DFT results

According to PBE0-D3(BJ), the gas-phase reaction Zr(SiMe3)4 → Zr(SiMe3)3 + SiMe3 has an interatomic distance from zirconium to the silicon atom of the leaving ligand in the reactant of 2.752 angstrom, a total bond order to the leaving ligand (Wiberg-Mayer analysis) of 0.87, a relaxed force constant of the bond that breaks of 103 N/m, a net charge on the dissociating ligand in the undissociated reactant from Bader analysis of -0.40 e and a non-ZPE-corrected dissociation energy to fragments in their unrelaxed geometries of 241 kJ mol⁻¹.